Compound	Symmetry	Case	Functional	Remark	Result	observed
Th2SbN2	I4/mmm	-	r2SCAN+rVV10	-	D_calc 9.03 g/cm3; formation energy ΔEcp relative to the most competing phases -26 meV per atom; atomization energy per atom 6.75 eV/atom; electronic DOS g(EF) 0.18 per eV per atom	density 9.17 g/cm³ (U2N2Sb type, X-ray density)
SrIn2O4	Pnma	start: HSE06	G0W0 from HSE06 (with r2SCAN's spin-orbit coupling added)	-	min. Eg^dir (G0W0+SOC, HSE06 start) 4.39 eV; excess of the smallest direct quasiparticle bandgap over the fundamental one in one-shot GW from HSE06, with spin–orbit interaction 0.05 eV	-
BaSi6ON8	Imm2	gap: HSE06, wavelength: 589, thickness: 500	r2SCAN with independent particles and HSE06's gap, at 589 nm	-	sub-direct-gap refractive index n(589 nm) 1.98; birefringence Δn at 589 nm for a photon energy below the direct gap 0.011	-
Ti4CN3	Pm-3m	-	isotropic Eliashberg theory in r2SCAN	-	isotropic Migdal–Eliashberg critical temperature 5.4 K	-
GdBiTe3	R3m	-	HSE06+D3	-	HSE06-BTE ratio of four-phonon to total scattering for heat-conducting modes at T = 300 K 6.9 %; MFP below which phonons contribute 50% of κ_lat at 300 K (HSE06, BTE) 36.8 nm	-
Y5Ge3	P63/mcm	-	anisotropic Eliashberg theory in r2SCAN	-	anisotropic Eliashberg Tc (r2SCAN, with any spin-orbit correction) 0.0 K	-
CaAlO4B	Ccc2	-	HSE06 hybrid DFT	-	300 K lattice thermal conductivity (LTC) along a from the Peierls–Boltzmann equation using HSE06 3.71 W/m-K; lattice thermal conductivity κb at 300 K from HSE06 BTE calculations 2.97 W/m-K; c-axis lattice thermal conductivity at 300 K from the Boltzmann transport equation with HSE06 4.56 W/m-K; MFP below which phonons contribute 50% of κ_lat at 300 K (HSE06, BTE) 26.8 nm; isotopically pure mean κL at 300 K (HSE06, BTE) 3.80 W/m-K; HSE06-BTE ratio of four-phonon to total scattering for heat-conducting modes at T = 300 K 14.4 %	-
GaCr(BO3)2	R-3	-	Boltzmann equation in r2SCAN+U	without scattering by spins	ratio of κph along the most conductive direction to that along the least conductive (300 K, Boltzmann equation, r²SCAN+U) 1.12; r2SCAN+U BTE phonon thermal conductivity κph in the direction of poorest heat conduction at 300 K 22.14 W/m-K; average lattice thermal conductivity at 300 K from the Boltzmann transport equation with r2SCAN+U 23.84 W/m-K; average lattice thermal conductivity at 300 K for a grain size of 20 nm (r2SCAN+U) 7.32 W/m-K	-